Calculated properties

Formula; Case; Method; Remark; Activation energy for permeation, from the gas phase to the top of the easiest path through the glass [eV]; Activation energy for diffusion, from the most stable site to the top of the easiest path through the glass [eV]
vitreous GeS2; one CO molecule, at the bottleneck in one periodic cell, closest contact 2.91 Å between C of the gas and S of the glass, opening centred 2.52 Å from the nearest atom of the undisturbed structure; r²SCAN on r²SCAN+rVV10 geometries; "not checked against measurements; a learned potential made the glass; one of the path's saddles is unconfirmed, so the barrier may be too low"; 0.63; 0.72